aqueous Si(OSiH3)2(OH)-OSiH3 + H3PO4 reaction (Si–O cleavage, SiO2 cluster model), 3 further explicit waters, etchant at 1 mol/L, a second alternative to the lowest path found, associative path by PBE0-D3(BJ)/SMD//B3LYP-D4 (remark: this method missed its lab check) -> Gibbs energy barrier at 25 °C (largest rise from the reactants or any minimum reached first) 87.5 kJ/mol
aqueous cleavage of the Si-O bond of SiH2(SiH3)-OH (a cluster model of silicon) by HF2⁻, 3 further explicit waters, etchant at 1 mol/L, associative path by r2SCAN-D4/SMD//B3LYP-D4 (remark: this method missed its lab check) -> Gibbs energy barrier at 25 °C (largest rise from the reactants or any minimum reached first) 48.0 kJ/mol, log10 of the Eyring rate per bond in s⁻¹ (25 °C, 1 mol/L of etchant) 4.4
cleavage of the V–O bond by aqueous HF2⁻ in the VO(OH)2-OVO(OH)2 cluster model of V2O5, 3 further explicit waters, etchant at 1 mol/L, a path on which the metal first binds the new group by r2SCAN-D4/SMD//B3LYP-D4 (remark: this method missed its lab check; the metal has fewer neighbors than in many solids, so may react far more easily than its film; the metal may hold too few waters; ωB97M-V's barriers on metals are below measured ones; forms with a further bridge, which can be much lower, were left out) -> Gibbs energy barrier at 25 °C (largest rise from the reactants or any minimum reached first) 25.4 kJ/mol, log10 of the Eyring rate per bond in s⁻¹ (25 °C, 1 mol/L of etchant) 8.3
the aqueous cleavage of the Si-O bond of Si(OCH3)2(CH2OC(O)(C(CH3)(=CH2)))-OCH3 by acid hydrolysis with H3O⁺, 3 further explicit waters, etchant at 1 mol/L, associative path by LC-ωPBE-D3(BJ)/SMD//B3LYP-D4 (remark: this method missed its lab check; probably too high, as the hydronium must stay beside the bond) -> Gibbs energy barrier at 25 °C (largest rise from the reactants or any minimum reached first) 67.0 kJ/mol, log10 of the Eyring rate per bond in s⁻¹ (25 °C, 1 mol/L of etchant) 1.0
aqueous-phase silicon–nitrogen bond hydrolysis assisted by H2SO4 in silicon nitride modeled as the Si(OH)3-N(SiH3)2 cluster, 3 further explicit waters, etchant at 1 mol/L, its parts already together, an alternative to the lowest path found, associative path by ωB97M-V/SMD//B3LYP-D4 (remark: this method missed its lab check; ωB97M-V's Si-N barriers are far below those from measured etch rates) -> Gibbs energy barrier at 25 °C (largest rise from the reactants or any minimum reached first) 48.3 kJ/mol
aqueous cleavage of the Al-N bond of [Al(OH)3-NH2]⁻ (a cluster model of AlN in an alkali) by acid hydrolysis with H3O⁺, 3 further explicit waters, etchant at 1 mol/L, hydrolysis by ωB97M-V/SMD//B3LYP-D4 (remark: this method missed its lab check; the metal has fewer neighbors than in many solids, so may react far more easily than its film; the metal may hold too few waters; ωB97M-V's barriers on metals are below measured ones) -> Gibbs energy barrier at 25 °C (largest rise from the reactants or any minimum reached first) 29.1 kJ/mol, log10 of the Eyring rate per bond in s⁻¹ (25 °C, 1 mol/L of etchant) 7.7
Si–O bond cleavage by aqueous OH⁻ at Si(OH)2-O in the Si(OH)2O(SiH2O) ring (a cluster model of strained SiO2), 3 further explicit waters, etchant at 1 mol/L, an alternative to the lowest path found, associative path by PBE0-D3(BJ)/SMD//B3LYP-D4 (remark: this method missed its lab check) -> Gibbs energy barrier at 25 °C (largest rise from the reactants or any minimum reached first) 43.8 kJ/mol
aqueous oxidation of the Si-Si bond of SiH3-SiH3 (a cluster model of silicon) by H2O2 with H3O⁺, 3 further explicit waters, etchant at 1 mol/L, its parts already together, one-step oxidation by PBE0-D3(BJ)/SMD//B3LYP-D4 (remark: this method missed its lab check) -> Gibbs energy barrier at 25 °C (largest rise from the reactants or any minimum reached first) 116.4 kJ/mol, log10 of the Eyring rate per bond in s⁻¹ (25 °C, 1 mol/L of preassociated etchant) -7.6
cleavage of the Si–N bond by aqueous HF2⁻ in the Si(OH)3-NHBH2 cluster model of SiBN, 3 further explicit waters, etchant at 1 mol/L, associative path by LC-ωPBE-D3(BJ)/SMD//B3LYP-D4 (remark: this method missed its lab check; ωB97M-V's Si-N barriers are far below those from measured etch rates) -> Gibbs energy barrier at 25 °C (largest rise from the reactants or any minimum reached first) 74.4 kJ/mol, log10 of the Eyring rate per bond in s⁻¹ (25 °C, 1 mol/L of etchant) -0.2
cleavage of the Ge–H bond in the SiGe cluster model Ge(SiH3)2(OH)–H by HF in aqueous solution, 3 further explicit waters, etchant at 1 mol/L, an alternative to the lowest path found, direct path with no adduct by PBE0-D3(BJ)/SMD//B3LYP-D4 (remark: this method missed its lab check; ωB97M-V's barriers for Ge and SiGe are far above those from measured etch rates) -> Gibbs energy barrier at 25 °C (largest rise from the reactants or any minimum reached first) 119.5 kJ/mol
the aqueous cleavage of the Si-O bond of Si(OH)3-OPO(OH)2 (a cluster model of phosphosilicate glass) by water (helped by H3PO4), 3 further explicit waters, etchant at 1 mol/L, associative path by LC-ωPBE-D3(BJ)/SMD//B3LYP-D4 (remark: this method missed its lab check) -> Gibbs energy barrier at 25 °C (largest rise from the reactants or any minimum reached first) 47.2 kJ/mol, log10 of the Eyring rate per bond in s⁻¹ (25 °C, 1 mol/L of etchant) 4.5
the aqueous cleavage of the Ge-Te bond of GeH2(OH)-TeGeH3 (a cluster model of GeTe) by acid hydrolysis with H3O⁺, 3 further explicit waters, etchant at 1 mol/L, direct path with no adduct by ωB97M-V/C-PCM//B3LYP-D4 (remark: this method missed its lab check; probably too high, as the hydronium must stay beside the bond) -> Gibbs energy barrier at 25 °C (largest rise from the reactants or any minimum reached first) 125.6 kJ/mol, log10 of the Eyring rate per bond in s⁻¹ (25 °C, 1 mol/L of etchant) -9.2
the aqueous cleavage of the Sc-O bond of ScF2(H2O)-OSc(OH)2(H2O) (a cluster model of Sc2O3) by acid hydrolysis with H3O⁺, 3 further explicit waters, etchant at 1 mol/L, hydrolysis by ωB97M-V/C-PCM//B3LYP-D4 (remark: this method missed its lab check; the metal has fewer neighbors than in many solids, so may react far more easily than its film; the metal may hold too few waters; ωB97M-V's barriers on metals are below measured ones; forms with a further bridge, which can be much lower, were left out) -> Gibbs energy barrier at 25 °C (largest rise from the reactants or any minimum reached first) 68.9 kJ/mol, log10 of the Eyring rate per bond in s⁻¹ (25 °C, 1 mol/L of etchant) 0.7
aqueous reaction of H2SO4 with Si(NHSiH3)2F–NHSiH3 (a molecular model of silicon nitride) to cleave the Si–N linkage, 3 further explicit waters, etchant at 1 mol/L, its parts already together, associative path by LC-ωPBE-D3(BJ)/SMD//B3LYP-D4 (remark: this method missed its lab check; another path, with a much lower barrier, may be taken instead; ωB97M-V's Si-N barriers are far below those from measured etch rates) -> Gibbs energy barrier at 25 °C (largest rise from the reactants or any minimum reached first) 27.9 kJ/mol, log10 of the Eyring rate per bond in s⁻¹ (25 °C, 1 mol/L of preassociated etchant) 7.9
aqueous cleavage of the In-O bond of In(OH)2(H2O)-OGa(OH)2(H2O) (a cluster model of an oxide of In, Ga, Zn or Sn, such as IGZO or ITO) by HF2⁻, 3 further explicit waters, etchant at 1 mol/L, a path on which the metal first binds the new group by LC-ωPBE-D3(BJ)/SMD//B3LYP-D4 (remark: this method missed its lab check; the metal has fewer neighbors than in many solids, so may react far more easily than its film; the metal may hold too few waters; ωB97M-V's barriers on metals are below measured ones; forms with a further bridge, which can be much lower, were left out) -> Gibbs energy barrier at 25 °C (largest rise from the reactants or any minimum reached first) 41.9 kJ/mol, log10 of the Eyring rate per bond in s⁻¹ (25 °C, 1 mol/L of etchant) 5.5
cleavage of the Y–O bond by aqueous HF2⁻ in the Y(OH)F(H2O)-OY(OH)2(H2O) cluster model of Y2O3, 3 further explicit waters, etchant at 1 mol/L, an alternative to the lowest path found, a path on which the metal first binds the new group by r2SCAN-D4/SMD//B3LYP-D4 (remark: this method missed its lab check; the metal has fewer neighbors than in many solids, so may react far more easily than its film; the metal may hold too few waters; ωB97M-V's barriers on metals are below measured ones; forms with a further bridge, which can be much lower, were left out) -> Gibbs energy barrier at 25 °C (largest rise from the reactants or any minimum reached first) 36.1 kJ/mol